r²SCAN predicts that CdSc2Se4 (P-42m) has a calculated minimum direct band gap of 2.328 eV.
DD-PBE0 gives GaN (R3m) a calculated minimum direct band gap of 3.225 eV. In the lab, GaN (wurtzite, P63mc) shows a band gap of 3.44 eV (300 K).
MN12-L gives Al₂NP (Pmc2₁) (biaxially strained by -3% in the (010) plane) a calculated minimum direct band gap of 1.279 eV.
HSE predicts that ordered Ge₀.₇₅Si₀.₂₅ (P-4m2) (at 8 GPa) has a calculated minimum direct band gap of 1.154 eV.
M06-2X gives Al6PAs5 (P-4m2) (at 1 GPa) a calculated minimum direct band gap of 4.134 eV.
r²SCAN predicts that hexagonal La2O3 (P-3m1) (+2.4% shear strain between [0001] and [11-20]) has a calculated minimum direct band gap of 4.361 eV. When La2O3 (C-form, Ia-3) is measured, the optical gap is 5.6 eV (film, onset of strong absorption, UV absorption edge).
HSE gives CsHS (P2₁/m) (biaxially strained by +0.5% in the (010) plane) a calculated minimum direct band gap of 4.242 eV.
r2SCAN-L gives Sn2Bi2STe4 (P-3m1) a calculated minimum direct band gap of 0.555 eV.